Compound; System; Theory; Remark; Result
CHC(O)O* + O* → CC(O)O* + OH* on Ir(100); -; r²SCAN+rVV10//rev-vdW-DF2; not checked against measurements; ΔE_rxn (species adsorbed separately) 0.21 eV
the reaction Al(CH3CH(CH2)CH3)3Cl* → Al(CH3CH(CH2)CH3)2Cl* + CH3CH(CH2)CH3* on Al/Cu-terminated θ-CuAl2(101); -; rev-vdW-DF2; this method puts whole depositions too far uphill; ΔE_rxn (species adsorbed separately) -0.85 eV
splitting of chemisorbed CH₃CHCH into adsorbed CH₃CCH and a hydrogen adatom on Al-terminated NiAl(100); -; r²SCAN+rVV10//rev-vdW-DF2; not checked against measurements; ΔE_rxn (species adsorbed separately) -0.27 eV
reaction CH3OH* → CH3* + OH* on Ru(0001) precovered with 3.1 Me-amd per nm²; 1.59 nm² cell, Me-amd: N,N'-dimethylacetamidinate; r²SCAN+rVV10//rev-vdW-DF2; not checked against measurements; ΔE_rxn (species adsorbed separately) -1.06 eV
the reaction SiH3Cl* → SiH3* + Cl* on Co/Si-terminated CoSi(100) precovered with 3.4 CO per nm²; 1.17 nm² cell; optB88-vdW//rev-vdW-DF2; "not checked against measurements; it may split as it lands"; ΔE_rxn (species adsorbed separately) -0.03 eV
a-Si₃N₄ surface model with 4.3 NH₂ sites and 4.3 NH sites per nm²; "etch step (*N)SiF3 + HF(g) → *NH + SiF4(g) (HF breaking the last Si-N back bond; once the site has reacted with 2 HF), at the Si that starts bonded to F at 1.57, F at 1.58, F at 1.59 and N at 1.68 Å, whose 1.68 Å bond breaks, 1.16 nm² cell"; RPBE//r²SCAN+rVV10; "not checked against measurements; its edge-sharing tetrahedra may be unusually reactive; one patch of a glass that a learned potential made; one site of one small amorphous model; the reference surface relaxed to a lower form; the surface is metastable, as it has a lower form"; "E(separated products) − E(separated reactants) -1.40 eV; adsorbed product complex energy with respect to the isolated reactants -1.11 eV; energy required to desorb the volatile reaction product -0.29 eV"
bond scission of adsorbed CH₃CHO that gives CH₃CO* and H* on platinum (111); -; optB88-vdW//rev-vdW-DF2; not checked against measurements; ΔE_rxn (species adsorbed separately) -0.81 eV
InGaZnO₄ (amorphous); reaction Ga-O + NH3 → Ga-NH2 + H-O of one molecule with one Ga-O bond, at one 1.84 Å bond picked as typical, with the attacked Ga bonded to 4 O, and the leaving O to 2 Ga and 1 Zn at angles of 115° and 122° to the bond; rev-vdW-DF2 on r²SCAN+rVV10 geometries; "the same calculation in r2SCAN+rVV10 missed its lab check on reaction energies; a learned potential made the glass; other bonds change too; the search is unsure in glasses with a metal; the attacked bond doesn't fully break; includes a lasting rearrangement of the glass"; reaction energy ΔE referenced to the isolated molecule and the bare glass, negative if favorable 1.83 eV